Computed values

| Compound | Case | Theory | Remark | Result |
|---|---|---|---|---|
| a-In–Ga–Zn–O with cation ratio In:Ga:Zn = 3:1:1 | O atom (bonded to 3 In and 1 Zn; 3.93 Å from the defect) at interstitial H (charge -1; as H on metal; nearest metals Zn at 1.7 Å, In at 1.9 Å, Zn at 2.3 Å, In at 2.7 Å and In at 3.3 Å) | LAK on r2SCAN geometries | such values missed their lab check; a learned potential made the glass; usually not the lowest form at this charge; includes a lasting rearrangement of the glass | ¹⁷O quadrupole coupling C_Q (eQV_zz/h) 2.18 MHz |
| a-InGaZnO4 obtained at a quenching rate of 270 K ps⁻¹ | O atom (bonded to 1 In, 1 Ga and 1 Zn; 3.71 Å from the defect) at an O vacancy (charge +2; the missing O was bonded to 3 In; nearest metals In at 2.3 Å, In at 2.5 Å, In at 2.7 Å, In at 3.2 Å and Ga at 3.5 Å) | r2SCAN | such values missed their lab check; a learned potential made the glass | ¹⁷O quadrupole coupling C_Q (eQV_zz/h) 4.33 MHz; EFG tensor asymmetry 0.70 |
| a-In–Ga–Zn–O with cation ratio In:Ga:Zn = 1:3:2 | O atom (bonded to 1 In, 1 Ga and 1 Zn; 2.70 Å from the defect) at interstitial H (charge -1; as H on metal; nearest metals Zn at 1.7 Å, Zn at 1.7 Å, Zn at 2.4 Å, Zn at 3.1 Å and In at 3.1 Å) | HSE06 on r2SCAN geometries | such values missed their lab check; a learned potential made the glass; usually not the lowest form at this charge | ¹⁷O quadrupole coupling C_Q (eQV_zz/h) 4.44 MHz |
| amorphous In-Ga-Zn oxide (In:Ga:Zn = 1:1:2) | O atom (bonded to 1 In, 1 Ga and 1 Zn; 3.69 Å from the defect) at interstitial H (charge -1; as a hydroxyl; nearest metals Ga at 2.5 Å, Zn at 2.8 Å, In at 2.9 Å, Ga at 3.0 Å and Zn at 3.3 Å) | HSE06 on r2SCAN geometries | such values missed their lab check; a learned potential made the glass; metals trap two of the electrons, and in HSE06 such forms are almost never as stable as charge +1; includes a lasting rearrangement of the glass; the sign means little, as η is near 1 | ¹⁷O quadrupole coupling C_Q (eQV_zz/h) -5.42 MHz |
| amorphous Ga-Zn mixed oxide with a molar Ga-to-Zn ratio of 5:1 | O atom (bonded to 3 Ga; 3.17 Å from the defect) at an O vacancy (charge 0; the missing O was bonded to 3 Ga; nearest metals Ga at 1.5 Å, Ga at 1.6 Å, Ga at 2.2 Å, Ga at 3.4 Å and Ga at 3.7 Å) | HSE06 on r2SCAN geometries | such values missed their lab check; a learned potential made the glass | ¹⁷O quadrupole coupling C_Q (eQV_zz/h) 5.98 MHz |
| a-In–Ga–Zn–O with cation ratio In:Ga:Zn = 2:1:2 | O atom (bonded to 2 In and 2 Zn; 3.49 Å from the defect) at an O vacancy holding one H (charge +1; as H on metal; the missing O was bonded to 3 In and 1 Zn; nearest metals Zn at 1.8 Å, In at 2.2 Å, In at 2.4 Å, In at 2.6 Å and In at 3.2 Å) | r2SCAN | such values missed their lab check; a learned potential made the glass | ¹⁷O quadrupole coupling C_Q (eQV_zz/h) 3.71 MHz; EFG tensor asymmetry 0.12 |
| amorphous In-Ga mixed oxide with a molar In-to-Ga ratio of 1:2 | O atom (bonded to 3 Ga; 3.42 Å from the defect) at interstitial H (charge -1; as H on metal; nearest metals Ga at 1.5 Å, Ga at 2.1 Å, In at 2.8 Å, Ga at 2.8 Å and In at 2.9 Å) | LAK on r2SCAN geometries | such values missed their lab check; a learned potential made the glass; usually not the lowest form at this charge | ¹⁷O quadrupole coupling C_Q (eQV_zz/h) 3.91 MHz |
| In2O3 (amorphous) | O atom (bonded to 4 In at 2.15 to 2.38 Å), defect-free quenched configuration #4 | r2SCAN with semicore states | such values missed their lab check; a learned potential made the glass | ¹⁷O quadrupole coupling C_Q (eQV_zz/h) -2.75 MHz |
| amorphous In-Ga-Zn oxide (In:Ga:Zn = 2:1:3) | O atom (bonded to 1 In, 1 Ga and 2 Zn; 3.02 Å from the defect) at an O vacancy holding two H (charge +2; as one H on metal and a hydroxyl; the missing O was bonded to 1 In and 3 Zn; nearest metals Zn at 1.7 Å, Zn at 2.2 Å, Zn at 2.2 Å, In at 2.5 Å and Zn at 3.0 Å) | r2SCAN | such values missed their lab check; a learned potential made the glass | ¹⁷O quadrupole coupling C_Q (eQV_zz/h) 4.04 MHz; EFG tensor asymmetry 0.88 |
| a-In–Ga–Zn–O with cation ratio In:Ga:Zn = 4:2:3 | O atom (bonded to 3 In and 1 Zn; to 2 In and 1 Zn without the defect; 3.45 Å from the defect) at an O vacancy (charge +2; the missing O was bonded to 2 In and 1 Zn; nearest metals Zn at 2.0 Å, In at 2.4 Å, In at 2.6 Å, In at 3.1 Å and Zn at 3.1 Å) | HSE06 on r2SCAN geometries | such values missed their lab check; a learned potential made the glass | ¹⁷O quadrupole coupling C_Q (eQV_zz/h) -2.91 MHz |
| a-In–Ga–Zn–O with cation ratio In:Ga:Zn = 10:1:1 | O atom (neighbours Zn at 2.01 Å (which has 5 O), In at 2.12 Å (5 O), In at 2.19 Å (6 O), In at 2.24 Å (6 O); 2.55 Å from the defect) at an O vacancy holding one H (charge +1; as H on metal; the missing O was bonded to 4 In; nearest metals In at 2.0 Å, In at 2.3 Å, In at 2.6 Å, In at 2.7 Å and Ga at 3.4 Å) | HSE06 on r2SCAN geometries | such values missed their lab check; a learned potential made the glass | ¹⁷O quadrupole coupling C_Q (eQV_zz/h) -1.54 MHz; EFG tensor asymmetry 0.54 |
| a-In–Ga–Zn–O with cation ratio In:Ga:Zn = 2:1:1 | O atom (bonded to 1 In, 1 Ga and 1 Zn; 3.72 Å from the defect) at an O vacancy (charge +2; the missing O was bonded to 2 In and 2 Zn; nearest metals Zn at 1.8 Å, Zn at 2.1 Å, In at 2.3 Å, In at 2.7 Å and Ga at 3.3 Å) | HSE06 on r2SCAN geometries | such values missed their lab check; a learned potential made the glass; includes a lasting rearrangement of the glass | ¹⁷O quadrupole coupling C_Q (eQV_zz/h) 5.21 MHz |
| a-In–Ga–Zn–O with cation ratio In:Ga:Zn = 1:3:6 | O atom (bonded to 1 In and 3 Zn; 3.92 Å from the defect) at an O vacancy holding two H (charge +2; as one H on metal and a hydroxyl; the missing O was bonded to 1 Ga and 3 Zn; nearest metals Ga at 1.8 Å, Zn at 2.1 Å, Zn at 2.3 Å, Zn at 2.8 Å and Zn at 3.3 Å) | HSE06 on r2SCAN geometries | such values missed their lab check; a learned potential made the glass; the structure isn't a minimum in HSE06 | ¹⁷O quadrupole coupling C_Q (eQV_zz/h) 2.77 MHz |
| a-In–Ga–Zn–O with cation ratio In:Ga:Zn = 5:1:6 | O atom (bonded to 2 In and 2 Zn at 2.00 to 2.21 Å), defect-free quenched configuration #4 | r2SCAN | such values missed their lab check; a learned potential made the glass; the sign means little, as η is near 1 | ¹⁷O quadrupole coupling C_Q (eQV_zz/h) 2.26 MHz; EFG tensor asymmetry 0.98 |
| a-In–Ga–Zn–O with cation ratio In:Ga:Zn = 5:1:3 | O atom (bonded to 1 In and 3 Zn at 1.90 to 2.11 Å), defect-free quenched configuration #3 | LAK on r2SCAN geometries | such values missed their lab check; a learned potential made the glass; the sign means little, as η is near 1 | ¹⁷O quadrupole coupling C_Q (eQV_zz/h) -1.73 MHz |
| a-In–Ga–Zn–O with cation ratio In:Ga:Zn = 4:1:1 | O atom (bonded to 2 In, 1 Ga and 1 Zn; 3.04 Å from the defect) at an O vacancy holding two H (charge +2; as one H on metal and a hydroxyl; the missing O was bonded to 2 In, 1 Ga and 1 Zn; nearest metals In at 1.6 Å, Ga at 2.4 Å, In at 2.5 Å, Zn at 2.8 Å and In at 3.7 Å) | LAK on r2SCAN geometries | such values missed their lab check; a learned potential made the glass; the sign means little, as η is near 1 | ¹⁷O quadrupole coupling C_Q (eQV_zz/h) -1.89 MHz |
| a-In–Ga–Zn–O with cation ratio In:Ga:Zn = 3:1:2 | O atom (bonded to 4 Zn; 2.60 Å from the defect) at an O vacancy holding one H (charge -1; as H on metal; the missing O was bonded to 2 In and 2 Zn; nearest metals In at 1.3 Å, In at 1.7 Å, In at 2.8 Å, Zn at 3.8 Å and Ga at 3.8 Å) | LAK on r2SCAN geometries | such values missed their lab check; a learned potential made the glass; metals trap two of the electrons, and in HSE06 such forms are almost never as stable as charge +1 | ¹⁷O quadrupole coupling C_Q (eQV_zz/h) 1.00 MHz |
| amorphous In-Ga mixed oxide with a molar In-to-Ga ratio of 2:1 | O atom (bonded to 2 In and 1 Ga at 1.89 to 2.16 Å), defect-free quenched configuration #2 | LAK on r2SCAN geometries | such values missed their lab check; a learned potential made the glass | ¹⁷O quadrupole coupling C_Q (eQV_zz/h) 4.65 MHz |
| amorphous Ga-Zn mixed oxide with a molar Ga-to-Zn ratio of 2:1 | O atom (bonded to 1 Ga and 2 Zn at 1.82 to 1.99 Å) (the higher in coupling of 2 such), defect-free quenched configuration #1 | r2SCAN with semicore states | such values missed their lab check; a learned potential made the glass | ¹⁷O quadrupole coupling C_Q (eQV_zz/h) 4.27 MHz |
| a-In–Ga–Zn–O with cation ratio In:Ga:Zn = 1:4:1 | O atom (bonded to 1 In and 2 Ga; 2.89 Å from the defect) at interstitial H (charge -1; as H on metal; nearest metals Ga at 1.6 Å, Ga at 2.2 Å, Ga at 3.2 Å, Ga at 3.3 Å and In at 3.4 Å) | HSE06 on r2SCAN geometries | such values missed their lab check; a learned potential made the glass; usually not the lowest form at this charge; includes a lasting rearrangement of the glass | ¹⁷O quadrupole coupling C_Q (eQV_zz/h) 5.22 MHz |
| Ga2O3 (amorphous) | O atom (bonded to 3 Ga; 3.94 Å from the defect) at an O vacancy (charge 0; the missing O was bonded to 3 Ga; nearest metals Ga at 1.5 Å, Ga at 1.7 Å, Ga at 2.0 Å, Ga at 2.8 Å and Ga at 3.1 Å) | r2SCAN | such values missed their lab check; a learned potential made the glass | ¹⁷O quadrupole coupling C_Q (eQV_zz/h) 6.04 MHz; EFG tensor asymmetry 0.17 |
| a-In–Ga–Zn–O with cation ratio In:Ga:Zn = 1:2:1 | O atom (bonded to 1 In and 2 Ga; 3.08 Å from the defect) at interstitial H (charge -1; as H on metal; nearest metals Zn at 1.7 Å, Ga at 1.9 Å, Ga at 2.5 Å, Ga at 2.8 Å and Zn at 3.1 Å) | HSE06 on r2SCAN geometries | such values missed their lab check; a learned potential made the glass; usually not the lowest form at this charge; includes a lasting rearrangement of the glass | ¹⁷O quadrupole coupling C_Q (eQV_zz/h) 5.79 MHz |
| a-In–Ga–Zn–O with cation ratio In:Ga:Zn = 3:2:1 | O atom (bonded to 2 In, 1 Ga and 1 Zn; 3.86 Å from the defect) at interstitial H (charge -1; as H on metal; nearest metals In at 1.7 Å, In at 2.0 Å, Ga at 2.6 Å, Ga at 2.7 Å and Ga at 3.5 Å) | HSE06 on r2SCAN geometries | such values missed their lab check; a learned potential made the glass; usually not the lowest form at this charge | ¹⁷O quadrupole coupling C_Q (eQV_zz/h) -2.24 MHz |
| amorphous Ga-Zn oxide (Ga:Zn = 1:2) | O atom (bonded to 1 Ga and 2 Zn at 1.81 to 1.99 Å), defect-free, quenched sample 2 | HSE06 on r2SCAN geometries | such values missed their lab check; a learned potential made the glass; the sign means little, as η is near 1 | ¹⁷O quadrupole coupling C_Q (eQV_zz/h) -3.11 MHz |
| a-In–Ga–Zn–O with cation ratio In:Ga:Zn = 2:2:1 | O atom (bonded to 2 In and 1 Ga at 1.85 to 2.16 Å), defect-free quenched configuration #2 | r2SCAN with semicore states | such values missed their lab check; a learned potential made the glass | ¹⁷O quadrupole coupling C_Q (eQV_zz/h) 4.48 MHz |
| amorphous In-Zn mixed oxide with a molar In-to-Zn ratio of 1:3 | O atom (neighbours Zn at 1.95 Å (which has 4 O), Zn at 1.98 Å (4 O), In at 2.19 Å (6 O), Zn at 2.30 Å (4 O); 2.65 Å from the defect) at interstitial H (charge -1; as H on metal; nearest metals Zn at 1.6 Å, Zn at 1.8 Å, Zn at 1.8 Å, Zn at 2.5 Å and Zn at 3.3 Å) | r2SCAN | such values missed their lab check; a learned potential made the glass; usually not the lowest form at this charge | ¹⁷O quadrupole coupling C_Q (eQV_zz/h) 4.29 MHz; EFG tensor asymmetry 0.77 |
| amorphous In-Zn mixed oxide with a molar In-to-Zn ratio of 1:1 | O atom (bonded to 3 In and 1 Zn; 3.15 Å from the defect) at an O vacancy (charge 0; the missing O was bonded to 3 In and 1 Zn; nearest metals Zn at 1.8 Å, In at 2.0 Å, In at 2.5 Å, In at 2.7 Å and Zn at 2.8 Å) | LAK on r2SCAN geometries | such values missed their lab check; a learned potential made the glass | ¹⁷O quadrupole coupling C_Q (eQV_zz/h) -2.54 MHz |